Within PET-OMat-S (machine-learned potential), Ta2W3N5 [No. 38] (ε_biax = -1% in the (001) plane) is found to have a total energy per atom referenced to zero strain of 4.515 meV/atom and an average in-plane stress (σxx + σyy)/2 (tensile > 0) of -7.049 GPa. Within SevenNet-l3i5 (machine-learned potential), scheelite-type scandium vanadate (ε_biax = -0.5% in the (001) plane) is found to have a total energy per atom referenced to zero strain of 0.521 meV/atom and an average in-plane stress (σxx + σyy)/2 (tensile > 0) of -1.559 GPa. Within PBEsol+DMFT, HfRh3B [No. 221] is found to have a largest persistent d-electron local moment in the paramagnet of 0.043 Bohr magnetons and an instantaneous d-shell moment (maximum over sites) of 1.211 Bohr magnetons. Within r2SCAN+rVV10, SbB3N4 [No. 8] (remark: doubtful) is found to have a mh* (harmonic average over directions) of 1.715 m_e. Within MACE-MPA-0 (machine-learned potential), TaW5Nb [Fmm2] is found to have an atomic volume of 16.6 Å3/atom. Within HSE06, Cr2Ge4SeTe5 [C2/m] is found to have a largest local magnetic moment (spin contribution) of 3.877 Bohr magnetons. Within PET-OMat-S (machine-learned potential), PdIn5 [No. 123] is found to have a shear modulus (VRH average) of 12.47 GPa, a modulus of elasticity (Hill average) of 33.16 GPa, an elastic stiffness constant C11 of 48.02 GPa, an elastic stiffness constant C12 of 25.56 GPa, an elastic stiffness constant C13 of 21.40 GPa and an elastic stiffness constant C33 of 58.55 GPa. As measured, LiO4Cl (Pnma) has a formation enthalpy of -92 kcal/mol. Within r2SCAN+D4, LiO4Cl [No. 137] (remark: doubtful: it includes the strain energy of another functional's geometry) is found to have a formation enthalpy of -0.61 eV/atom. Fe8Mn3Pt2Ni3 [Amm2] was studied in SevenNet-0 (machine-learned potential) (remark: doubtful: it relaxed to a cell whose proportions differ from the given one's by over 8%), where its atomic volume equals 11.8 Å3/atom. U2NiZnSn2 [No. 187] (ε_biax = +3% in the (0001) plane) was studied in HSE06, where its mean density of states in a window of roughly ±0.2 eV centred on EF equals 0.609 states/eV per atom and its spin polarization near EF equals 22.09 %. Within r²SCAN, MgHg2STe2 [No. 8] is found to have an atomic volume of 31.3 Å3/atom. Within HSE06, VPt4Si5 [P3m1] is found to have a theoretical VBM–CBM gap of 0.00 eV. Within PBEsol, Ca4Au2S [P21/m] is found to have an atomic volume of 27.4 Å3/atom. Within PBEsol, triuranium octoxide (U3O8) [No. 65] (initial space group Cmmm) is found to have a net magnetization of 0.18 μB/atom. Within HSE06, KZnCoH6 [No. 149] (fixed RbZnCoH6 cell) is found to have a theoretical VBM–CBM gap of 3.12 eV. Within MACE-MPA-0 (machine-learned potential), Ba4Hf3O10 [No. 139] is found to have a B0 of 135 GPa. Zn5CdB2P2O14 [P1] was studied in TASK (remark: doubtful), where its mh* (harmonic average over directions) equals 1.934 m_e. Mg3Co4Ga [No. 123] was studied in PBEsol, where its atomic volume equals 12.9 Å3/atom. TiVO3 [No. 161] was studied in PBEsol, where its formation enthalpy equals -2.68 eV/atom. Within SevenNet-0 (machine-learned potential), Na2ScInCl6 [No. 146] (R3 configuration, 38% heteroatomic pairs) is found to have a formation enthalpy of -1.82 eV/atom. Within PBEsol, Li2YScTe4 [No. 74] is found to have a formation enthalpy of -1.24 eV/atom. Within PBEsol+DMFT, Ba2PtFeZn6 [No. 225] (at 8 GPa) is found to have a theoretical VBM–CBM gap of 0.00 eV. Within r²SCAN, GeSb2S2Te2 [No. 25] is found to have a formation enthalpy of -0.05 eV/atom. C6H4BCl3N2Se [No. 12] was studied in HISS, where its theoretical VBM–CBM gap equals 2.54 eV. Within PBEsol, Ti2NbTe4 [No. 12] (ε_biax = +0.75% in the (001) plane) is found to have a net magnetization of 0.10 μB/atom. Within r2SCAN-L, ordered Mg0.2Hg0.8S [No. 156] (P3m1 configuration, 10% heteroatomic pairs) (remark: doubtful: it includes the strain energy of another functional's geometry) is found to have a formation enthalpy of -0.43 eV/atom. MnFe2Pd2Ni7 [No. 25] (ε_biax = +1.5% in the (001) plane) was studied in vdW-DF, where its mean density of states in a window of roughly ±0.4 eV centred on EF equals 0.814 states/eV per atom, its spin polarization near EF equals -46.61 % and its largest local magnetic moment (spin contribution) equals 3.478 Bohr magnetons. zinc nitride (Zn3N2) [No. 69] (uniaxial strain ∥ [001]: -2.4%) was studied in r²SCAN, where its atomic volume equals 11.5 Å3/atom. Pd5PbAs [No. 123] (ε_biax = -0.8% in the (001) plane) was studied in LDA (remark: doubtful), where its mean density of states in a window of roughly ±0.2 eV centred on EF equals 0.396 states/eV per atom and its total energy per atom referenced to zero strain equals 1.144 meV/atom. Measurements on CdS (hexagonal, P63mc) at ambient pressure find a band gap of 2.42 eV. Measurements on CdS (wurtzite, P63mc) at ambient pressure find a hole mass of 0.8 m_e. cadmium sulfide (CdS) [No. 160] (at 1.5 GPa) was studied in HSE06, where its theoretical direct band gap equals 2.211 eV and its mh* (harmonic average over directions) equals 0.398 m_e. Within rMS-RPBEl, Cd2SnPbP3Bi [No. 1] (remark: doubtful: it includes the strain energy of another functional's geometry) is found to have a formation enthalpy of 0.08 eV/atom. Within OFR2, NpP [Fm-3m] is found to have an atomic volume of 22.1 Å3/atom.